Computed values

CoNiPdInSb in Pmc21 (2 + 2 superlattice) was studied in PET-OMat-S (machine-learned potential), where its V/N equals 16.8 A^3/atom.

Within r2SCAN, CaRu2SiGe in I4mm, no. 107 is found to have a mass density of 6.523 g cm⁻³, an average nearest-neighbor distance of 2.541 Å, an a of 4.225 Å, a c lattice constant of 9.784 Å and an average bond length from Ru to its 4 closest atoms of 2.395 Å.

Within SCAN+rVV10, Cu2SiGeAs2S2 in R3m (1 + 1 superlattice) is found to have a density of states N(E) averaged over approximately E_F ± 0.4 eV of 0.073 states/eV per atom.

Within SevenNet-0 (machine-learned potential), BaLaLuO2 in P4/mmm, no. 123 ((1,1) superlattice) is found to have a Voigt–Reuss–Hill shear modulus of 9.83 GPa, a VRH-averaged elastic modulus E of 27.21 GPa, a Poisson's ratio (Voigt–Reuss–Hill average) of 0.385, a polycrystalline longitudinal elastic wave velocity v_l of 2.987 km s⁻¹, a polycrystalline transverse sound velocity of 1.294 km s⁻¹ and a Debye characteristic temperature from elastic data of 144.4 K.

Within rev-vdW-DF2, TlAgSe in P4/nmm, no. 129 is found to have a median energy of optical transitions of 2.316 eV.

K2BrCl in P4/nmm, no. 129 ((2,2) superlattice) was studied in r2SCAN, where its ⟨ε_∞⟩ equals 2.347, its zero-frequency electronic refractive index (directional average) equals 1.532 and its birefringence Δn (n_e − n_o) equals -0.002.

AlGaN2 in R3m, no. 160 ((1,1) superlattice) was studied in PET-MAD-S 1.6 (machine-learned potential), where its V/N equals 10.9 A^3/atom.

Within PBEsol, AgScS2 in I-42d, no. 122 is found to have a harmonic mean of the directional hole effective masses of 1.111 m_0 and a median energy of optical transitions of 4.288 eV.

Within HISS, a 2D sheet of PbZnSeTe (bilayer, 180° twist, Se on top of Te) (remark: doubtful) is found to have an E_vac − E_VBM of 6.07 eV.

Li2MnBr2Cl2 in Cmmm (1 + 1 superlattice) was studied in PBEsol, where its formation energy per atom equals -1.42 eV atom⁻¹.

Within PBEsol, CsRbMgCdSb2 in Pmm2, no. 25 ((1,1) superlattice) is found to have a Debye characteristic temperature from elastic data of 160.0 K.

Within OFR2, a 2D sheet of Ni3GeTe2 (parallel-stacked bilayer, Te on top of Ge) is found to have a density of states N(E) averaged over approximately E_F ± 0.2 eV of 0.569 states/eV per atom.